| crystal | symmetry | case | functional | remark | result |
|---|---|---|---|---|---|
| the reaction CCCC* → 2 C2* on Si-terminated PtSi(011) (axes b < a < c) | - | - | harmonic transition-state theory on RPBE//rev-vdW-DF2 | - | lg(k_fwd/s⁻¹) at 200 °C -21.7; lg(k_fwd/s⁻¹) at 300 °C -15.7; lg(k_fwd/s⁻¹) at 400 °C -11.4; 300 °C reverse rate constant per site at unit coverages, log10(k/s⁻¹) 2.4 |
| TaC (tantalum carbide) | Fm-3m, #225 | random distribution of Si on the Ta sublattice, 6% of Ta sites, equivalent to 2.9 per 100 total lattice sites, no thermal vibrations, isotropic average | PBEsol + Kubo-Greenwood | not checked against measurements | electrical resistivity in the T → 0 limit 28.9 μΩ cm; residual resistivity per unit defect concentration 10 μΩ cm per % of sites |